Computed values

Compound & Symmetry & System & Functional & Remark & Result \\
\hline
μ-Nb6Co7 & - & - & DFT-HSE06 & - & near-Fermi-level density of states (DOS, window half-width ≈ 0.4 eV) 0.568 states/eV per atom; spin polarisation in the vicinity of the Fermi level 25.35 %; largest on-site spin moment 2.217 μB \\
HfPd6Al & #65 & Cmmm-ordered & DFT-HSE06 & - & near-Fermi-level density of states (DOS, window half-width ≈ 0.4 eV) 0.255 states/eV per atom \\
Fe2AlGe & Fmm2 & spins ferromagnetic & BEEF-vdW & - & near-Fermi-level density of states (DOS, window half-width ≈ 0.4 eV) 0.898 states/eV per atom; largest on-site spin moment 0.097 μB \\
Al6N4PAs & #156 & - & DFT-HSE06 & - & near-Fermi-level density of states (DOS, window half-width ≈ 0.4 eV) 0.049 states/eV per atom \\
ReNiSn & P-43m & at 5 GPa & DFT-PBEsol & - & near-Fermi-level density of states (DOS, window half-width ≈ 0.4 eV) 0.978 states/eV per atom; spin polarisation in the vicinity of the Fermi level 0.51 %; largest on-site spin moment 0.107 μB \\
Ta5Fe & #65 & spin-paired calculation & DFT-r2SCAN & - & near-Fermi-level density of states (DOS, window half-width ≈ 0.4 eV) 0.887 states/eV per atom; energy difference E − E(FM start) 143.6 meV per Fe atom \\
Ti4Ir2Si3Ge & Amm2 & - & r2SCAN+SOC & - & near-Fermi-level density of states (DOS, window half-width ≈ 0.4 eV) 0.496 states/eV per atom \\
V2WN3 & P3 & +1% biaxial strain in the (0001) plane & LAK & - & near-Fermi-level density of states (DOS, window half-width ≈ 0.4 eV) 0.609 states/eV per atom \\
Ba3Bi2O7 & #139 & - & DFT-r2SCAN & - & near-Fermi-level density of states (DOS, window half-width ≈ 0.4 eV) 0.130 states/eV per atom \\
Nb2CoIrPt8 & #115 & - & DFT-PBEsol & doubtful: two programs disagree under PBEsol & near-Fermi-level density of states (DOS, window half-width ≈ 0.4 eV) 0.772 states/eV per atom; largest on-site spin moment 1.869 μB \\
SrCaIr2In8 & #25 & - & DFT-PBEsol & - & near-Fermi-level density of states (DOS, window half-width ≈ 0.4 eV) 0.281 states/eV per atom \\
Sc2CoNiZn2 & #12 & - & DFT-r2SCAN & - & near-Fermi-level density of states (DOS, window half-width ≈ 0.4 eV) 0.701 states/eV per atom; ΔE vs. Pmma order -6.489 meV atom⁻¹ \\
V2Ta3Si4 & #14 & - & optB88-vdW & - & near-Fermi-level density of states (DOS, window half-width ≈ 0.4 eV) 0.647 states/eV per atom \\
Ta2VSnSe8 & #156 & -3% uniaxial strain parallel to [11-20] & optB86b-vdW+SOC & - & near-Fermi-level density of states (DOS, window half-width ≈ 0.4 eV) 0.504 states/eV per atom; largest on-site spin moment 1.225 μB; maximum absolute site-resolved orbital moment m_orb 0.026 μB \\
Lu4Sb2BiAs & #160 & ordered R3m structure with 30% unlike-atom pairs & N12 & - & near-Fermi-level density of states (DOS, window half-width ≈ 0.4 eV) 0.193 states/eV per atom \\
Mn6C2O & #65 & - & DFT-r2SCAN & - & near-Fermi-level density of states (DOS, window half-width ≈ 0.4 eV) 0.470 states/eV per atom; spin polarisation in the vicinity of the Fermi level -8.28 %; largest on-site spin moment 3.409 μB; ΔE vs. P42/mnm order -20.55 meV atom⁻¹ \\
Hf3PbC2 & #194 & - & DFT-PBEsol & - & near-Fermi-level density of states (DOS, window half-width ≈ 0.4 eV) 0.255 states/eV per atom \\
Cs2NiRhS4 & #13 & -1% uniaxial strain parallel to [010] & r2SCAN+rVV10 & - & near-Fermi-level density of states (DOS, window half-width ≈ 0.4 eV) 0.286 states/eV per atom; spin polarisation in the vicinity of the Fermi level 92.32 %; largest on-site spin moment 0.956 μB \\
FeCoPt4 & #11 & - & DFT-PBEsol & - & near-Fermi-level density of states (DOS, window half-width ≈ 0.4 eV) 1.054 states/eV per atom; spin polarisation in the vicinity of the Fermi level -25.49 %; largest on-site spin moment 3.043 μB \\
TaMoNiAl9 & R3 & at 5 GPa & DFT-PBEsol & - & near-Fermi-level density of states (DOS, window half-width ≈ 0.4 eV) 0.453 states/eV per atom \\
MnPtTe & #160 & - & DFT (LDA) & - & near-Fermi-level density of states (DOS, window half-width ≈ 0.4 eV) 0.386 states/eV per atom; largest on-site spin moment 3.870 μB \\
HfNi6Al & #38 & in the HfPd6Al lattice & DFT-PBEsol & - & near-Fermi-level density of states (DOS, window half-width ≈ 0.4 eV) 1.235 states/eV per atom; spin polarisation in the vicinity of the Fermi level -11.35 %; largest on-site spin moment 0.137 μB \\
TaSn3S8 & #164 & - & OFR2 & - & near-Fermi-level density of states (DOS, window half-width ≈ 0.4 eV) 0.182 states/eV per atom \\
GeSi10C5 & #156 & external pressure of 4 GPa & DFT-PBEsol & - & near-Fermi-level density of states (DOS, window half-width ≈ 0.4 eV) 0.274 states/eV per atom \\